- trigonal SiC (silicon carbide) (P3m1, #156), point defect B_C (site 5 of 5), 1/20 substitution: PET-OMAD-S+D3(BJ) (machine-learned potential) substitutional energy 2.04 eV
- cubic LaHg2Zn (Fm-3m, #225), point defect Sn_Zn, 1/8 substitution: DFT-r2SCAN (remark: doubtful) substitutional energy -0.36 eV
- NaCl-type indium arsenide, point defect Cd_In, 1/16 substitution: DFT-HSE06 (remark: doubtful: this method may have relaxed the cell to another structure than the given one) substitutional energy 0.31 eV
- tetragonal Mg5PdAl (P4/mmm, #123), point defect Sn_Mg (14-fold site), 1/20 substitution: DFT-HSE06 substitutional energy 0.13 eV
- cubic TiMo2Mn (F-43m, #216), vanadium replacing Mn, 1/8 substitution: MACE-MPA-0 (machine-learned potential) substitutional energy 0.15 eV
- monoclinic Sc3NiZn2 (C2/m, #12), point defect Pt_Ni, 1/4 substitution: PET-OMat-S (machine-learned potential) substitutional energy -1.69 eV
- fergusonite YNbO4 (C2/c), V substituting for Nb, 1 in 4: optPBE-vdW substitutional energy 1.31 eV
- tetragonal ZrIr2In (I4/mmm, #139), point defect Sn_In, 1/8 substitution: AM05 (remark: doubtful: it includes the strain energy of another functional's geometry) substitutional energy -0.25 eV
- Cd5SeTe4 (I-4m2), P substituting for Te (site 2 of 2), 1 in 12: WC (remark: doubtful: it includes the strain energy of another functional's geometry) substitutional energy 1.24 eV
- rhombohedral ordered Sn0.3Ge0.1Si0.6 (R3m, #160), point defect Al_Sn (site 2 of 3), 1/12 substitution: DFT (LDA) (remark: doubtful: it includes the strain energy of another functional's geometry) substitutional energy -0.01 eV
- monoclinic Hf2Ti3VN6 (Pm, #6), point defect O_N (next to 2 Hf, 2 Ti and 2 V), 1/12 substitution: DFT-PBEsol (remark: doubtful) substitutional energy -1.63 eV
- rhombohedral Ti4W4C5 (R3m, #160), point defect Hf_Ti (3-fold site), 1/8 substitution: PET-MAD-S 1.6 (machine-learned potential) substitutional energy 0.26 eV
- AgZn2AlO4 (I-42m), Cl substituting for O, 1 in 20: SevenNet-0 (machine-learned potential) substitutional energy 1.74 eV
- MnCo2Al (Fm-3m), Ir substituting for Co, 1 in 16: MACE-MPA-0 (machine-learned potential) substitutional energy -0.36 eV
- Ca5SbP2 (Fmmm), S substituting for P, 1 in 8: SCAN+rVV10 (remark: doubtful: it includes the strain energy of another functional's geometry) substitutional energy -1.35 eV
- NbMo2Se4Te2, point defect W_Mo (next to 6 Se) in a sheet, 1/6 substitution: DFT-HSE06 (remark: doubtful: it includes the strain energy of another functional's geometry) substitutional energy 0.29 eV